First-principles data

With Stillinger-Weber (force field), we obtain for HgZn4S5 (R3m) a volume of 20.8 Å³/atom.

With PBE+U, we obtain for monoclinic Mn₅Sn₂Li₅O₁₂ (C2) a lattice constant a of 5.393 Å, a lattice constant b of 9.337 Å, a lattice constant c of 10.30 Å and a β of the conventional cell of 100.7 °.

Calculations on CuAu-type BiLi (at 4 GPa) with DFT-PBEsol yield a change in volume of -8.424 %.

Calculations on a sheet of WSeTe with DFT-PBE yield a formation energy of -0.29 eV/atom.

With DFT (r2SCAN), we obtain for trigonal Zr₂HfPb₃Se₉ (P3m1) a volume of 29.9 Å³/atom.

Calculations on YScN2 (P4/mmm) with DFT (r2SCAN) yield a volume of 13.2 Å³/atom.

With DFT-PBE, we obtain for Sn2GeC (Cm) a density of states within about 0.2 eV of the Fermi level of 0.434 states/eV per atom and a mean Fermi velocity of 6.144 10⁵ m/s.

Calculations on orthorhombic Mg₃PAs (Cmme) with PBEsol+D3(BJ) yield a calculated smallest direct gap of 0.587 eV.

With DFT-PBEsol, we obtain for trigonal Ag₃Cs₅ (P3m1) (remark: doubtful: it includes the strain energy of another functional's geometry) a formation energy of 0.18 eV/atom.

Calculations on trigonal Al₂InAs₃ (P3m1) with GFN1-xTB (tight binding) yield a volume of 23.1 Å³/atom.

Calculations on trigonal ordered In₀.₅Ga₀.₅N (P3m1) (-1.5% biaxial strain in the (0001) plane) with GFN1-xTB (tight binding) yield a lowest optical phonon at the zone centre (negative if imaginary) of 78.75 cm⁻¹.

Calculations on CsCrP2Se7 (C2) (+0.5% uniaxial strain along [100]) with MACE-MPA-0 (machine-learned potential) yield an energy relative to the unstrained cell of 0.088 meV/atom and a uniaxial stress, positive in tension of 0.179 GPa.